rVV10 predicts that Fe substituting for Mo in W3MoS3Se5 in Pm (1 in 4) has a ΔE_sub of 2.59 eV. r2SCAN+SOC predicts that a (111) slab of Ti6In2N in Fm-3m (14.3 Å film) has an E_vac − EF of 4.54 eV. MACE-MPA-0 (machine-learned potential) predicts that a V_Sr^{×} center (8-fold site) in Sr4Hf3TiO12 in P-1 (40-atom cell, from the pure elements) has an energy of formation of 7.35 eV. hybrid DFT (HSE06) gives a (010) slab of Rb2Cd2OSe2 in C2/m (10.6 Å film) a specific surface energy of 0.39 J/m². DFT-PBEsol predicts that a V_O^{×} center (site 4 of 8) in ordered Mg0.375Zn0.625O in Pm (32-atom cell, from the pure elements) has an energy of formation of 3.90 eV. DFT (r2SCAN) gives Sc4O5 in I4/m an a of 6.947 Å and a lattice parameter c of 4.335 Å. DFT-PBEsol predicts that Y2NiGa in P4/mmm has an average DOS within approximately ±0.4 eV of the Fermi level of 0.636 states/eV per atom. HSE06+D3(BJ) gives a Sc_Zr center (site 1 of 3) in HfZr3S7Se in P3m1 (1 in 9) a calculated HOMO-LUMO gap of 0.000 eV. hybrid DFT (HSE06) predicts that a (001)-oriented film of Au6Ag5In (about 12 Å thick ({110} on the underlying tetragonal axes), with Hg for the outermost Au) (remark: doubtful) has an average DOS within approximately ±0.2 eV of the Fermi level of 0.257 states/eV per atom. HISS gives the (10-10) surface of La2Rh3Ge in P63/mmc (4.9 Å film) an E_vac − EF of 2.71 eV. hybrid DFT (HSE06) predicts that a Cd_Pd center in FeSi-type PdAl (1 in 32) has an average DOS within approximately ±0.4 eV of the Fermi level of 0.163 states/eV per atom. PBEsol+DMFT gives La2Ir4CoAs3 in P-4m2 a largest persistent d-electron local moment in the paramagnet of 1.406 μ_B and a highest instantaneous on-site magnetic moment of the d electrons of 1.798 μ_B.